DFT results

crystal & symmetry & system & theory & remark & result \\
\hline
a-InGaO (In:Ga = 2:1) & - & H atom (of a hydroxyl; nearest O at 0.975 and 1.81 Å; its O has In at 2.11 Å (which has 6 O), In at 2.14 Å (6 O), In at 2.35 Å (6 O)) at interstitial H (charge -1; as a hydroxyl; nearest metals In at 2.4 Å, In at 2.5 Å, In at 2.5 Å, In at 2.6 Å and Ga at 3.0 Å) & HSE06 on r2SCAN geometries & such values missed their lab check, which had only other elements; a learned potential made the glass; metals trap two of the electrons, and in HSE06 such forms are almost never as stable as charge +1; includes a lasting rearrangement of the glass & ²H quadrupole coupling constant C_Q 0.262 MHz; electric field gradient asymmetry parameter 0.05 \\
alpha-cristobalite SiO$_{2}$ (101) surface carrying 4.9 × 10¹⁴ single silanols/cm² & - & band of the Si-O stretch of OH bonded to Si (mixed with the bend of OH bonded to Si; motion of the slab's own bonds; 6 modes per cell) at the reacting site before the step O-H* + SiMe2(NMe2)2 → O-SiMe(NMe2)2* + CH4, supercell cross-section 1.6 nm² & r2SCAN+rVV10 & such values missed their lab check in r2SCAN+rVV10 & harmonic wave number of the lowest-energy mode in the band 890 cm^-1; highest harmonic frequency in the band 957 cm^-1; harmonic wavenumber for polarization perpendicular to the surface 924 cm^-1; ν̃_harm for in-plane polarised light 911 cm^-1 \\
PtF$_{6}$* + Zn* → PtF$_{5}$* + ZnF* on Pt(111) & - & - & rev-vdW-DF2 & this method puts whole depositions too far uphill & ΔE$_{rxn}$ (species adsorbed separately) -1.43 eV \\
a-GaZnO (Ga:Zn = 1:2) & - & Zn atom (bonded to 4 O; 3.32 Å from the defect) at an O vacancy (charge +2; the missing O was bonded to 4 Zn; nearest metals Zn at 1.9 Å, Zn at 2.1 Å, Zn at 2.4 Å, Zn at 3.0 Å and Zn at 3.3 Å) & r2SCAN & not checked against measurements; a learned potential made the glass; without the cell's charged background, about 0.2 eV higher per unit of positive charge; with the core hole its sign may differ & initial-state contribution to the Zn 1s binding energy shift from the average over Zn atoms in the defect-free film -0.36 eV; Zn 1s binding energy shift in the initial-state approximation, relative to the same atom without the defect -0.27 eV \\
amorphous Ga-Zn oxide (Ga:Zn = 5:1) & - & Ga atom (neighbours O at 1.78, 1.85, 1.86 and 1.88 Å; nearest metal Ga at 3.05 Å; 2.3 Å from the defect) at an O vacancy with two H 3.8 and 4.0 Å away (charge +1; as unbonded H and H on metal; the missing O was bonded to 3 Ga; the metals nearest to the vacant site are Ga at 1.7 Å, Ga at 2.1 Å, Ga at 2.5 Å, Ga at 3.0 Å and Ga at 3.4 Å) & LAK on r2SCAN geometries & a learned potential made the glass; this form is never the stable one in HSE06 & s-orbital spin population in the atom's PAW sphere -0.006 electrons; p-projected spin density integrated over the atomic PAW sphere -0.007 electrons; d spin density integrated over the atom's PAW sphere 0.006 electrons \\
a single Y adatom on Pd(111) & - & - & RPBE & the same calculation in r2SCAN+rVV10 missed its lab check on metal adatoms; the slab's magnetism may be an artefact & adatom adsorption energy E$_{ads}$ (gas-phase atom as zero, negative if bound) -5.945 eV \\
amorphous InGaZnO_x (In/Ga/Zn molar ratio 1/2/1) & - & O atom (neighbours Ga at 2.00 Å (which has 6 O), Zn at 2.02 Å (4 O), In at 2.19 Å (6 O), In at 2.19 Å (5 O)), quenched sample no. 8, free of defects, convolved with a 1 eV broadening function, energies calibrated on the observed peak of ZnO & LAK with a full core hole on r2SCAN geometries & not checked against measurements; a learned potential made the glass & σ$_{peak}$ (O K-edge absorption, 1st of 3 peaks) 0.96 Mb; O K-edge absorption cross section at the 2nd of 3 peaks 0.90 Mb; peak absorption cross section σ$_{peak}$ at the oxygen K edge (3rd peak out of 3) 0.82 Mb \\
isolated Na atom on free-standing monolayer 1H-MoS$_{2}$ stretched biaxially by 4%, with two closest-spaced S vacancies on opposite faces & - & where the atom settles on the sheet & r2SCAN+rVV10 & this method missed its lab check & vertical distance from the sheet midplane 2.82 Å \\
Fe-doped Σ19 (116)[1$\bar{1}$0] symmetric tilt grain boundary in bcc Mo & - & 0.61 nm² per solute atom & PBEsol & only its sign in r2SCAN was checked against measurements & Rice-Wang strengthening energy per solute atom (positive = strengthening, negative = embrittling), solute in its most stable site on either fracture surface 0.53 eV \\
clean W(110) & - & surface W atom (bonded to 10 W, and to N and Ti of the adsorbate; 0.1 Å above the adsorbate-free surface's top heavy atom) beside the adsorbed product of the step Ti(NMe2)3* → Ti(NMe2)2* + NMe2* (earlier: Ti(NMe2)4 dissociates at its bond to NMe2), surface coverage 0.88 nm⁻² & PBEsol ΔSCF on r2SCAN+rVV10 geometries & its lab check passed, but had no case like this; the product may have lower forms & binding energy of the W 4f7/2 photoemission line (zero at the Fermi level, calibrated using one measured line) 31.28 eV; ΔE$_{B}$(W 4f7/2) relative to the substrate line -0.11 eV \\
reaction Co(Me-amd)2* → Co(CH3NC(CH3)NCH2)(Me-amd)* + H* on Co/Si-terminated CoSi(100) precovered with 2.6 N(CH3)2 per nm² & - & 1.56 nm² cell, Me-amd: N,N'-dimethylacetamidinate & harmonic transition-state theory on r2SCAN+rVV10//rev-vdW-DF2 & the same calculation in rev-vdW-DF2 missed its lab check on clean surfaces' barriers; the energy of spin polarization is rev-vdW-DF2's; the slab's lower magnetic state isn't used; may be too fast, as any rise to the separated fragments isn't counted; may be bound too weakly, as this method favours another spin & lg(k$_{fwd}$/s⁻¹) at 200 °C 6.8; lg(k$_{fwd}$/s⁻¹) at 300 °C 8.0; lg(k$_{fwd}$/s⁻¹) at 400 °C 8.8 \\
wurtzite aluminium nitride & - & complex of Al-site Sc and the N vacancy (ScAl–VN), charge -2, spin 1/2, about C1 symmetry, nucleus: Al with 3 N at 1.95 to 1.97 Å, 2.81 Å from the atom with the most spin & DD-PBE0 on HSE06 geometries & the isotropic part lacks core polarization & isotropic ²⁷Al HFCC 164 MHz; ²⁷Al dipolar hyperfine coupling b (A$_{∥}$ = a$_{iso}$ + 2b) 12.5 MHz \\
IGZO (ZnInGaO$_{4}$) & R3m & site disorder neglected & HSE06 & - & on-site IFC of Ga (softest axis) 17.0 eV/Å²; Ga self-force constant in the principal direction of intermediate stiffness 20.2 eV/Å²; largest eigenvalue of the on-site force-constant matrix of Ga 20.2 eV/Å² \\
hafnium zirconate (HfZrO$_{4}$) & P2$_{1}$ & interstitial Co (Co$_\text{i}$), ordered alloy & r2SCAN & this charge state isn't settled & Co–O nearest-neighbour bond length for charge +5 1.82 Å; Co–O nearest-neighbour bond length for charge +4 1.82 Å; Co–O nearest-neighbour bond length for charge +2 1.86 Å \\
NH$_{3}$ attack on a Si(OSiH$_{3}$)$_{3}$-OH cluster representing SiO$_{2}$ with Si–O bond rupture in aqueous medium & - & 3 extra explicit H2O, [etchant] = 1 M, associative alternative to the lowest pathway found & ωB97M-V/SMD//B3LYP-D4 & this method missed its lab check & ΔG‡(25 °C, largest rise from reactants or any earlier minimum) 134.7 kJ/mol \\
prereaction complex for the ligand exchange SiH$_{2}$ClCH$_{3}$(g) + AlH$_{3}$(g) → SiH$_{3}$Cl(g) + AlH$_{2}$(CH$_{3}$)(g) & - & singlet spin state & ωB97X-D3(BJ) & - & Si–C distance (bond broken in the reaction) 1.85 Å; Si-C Mayer bond order (bond broken by the reaction) 1.16; Al–H distance (bond broken in the reaction) 1.60 Å; Al-H Mayer bond order (bond broken by the reaction) 0.92; distance between the Si and H atoms that become bonded in the reaction 3.05 Å; MBO(Si–H) for the bond formed during the reaction 0.02 \\